PET-OMat-S (machine-learned potential) gives ZnSnAsP [Cc, #9] a V/N of 24.7 Å³ per atom.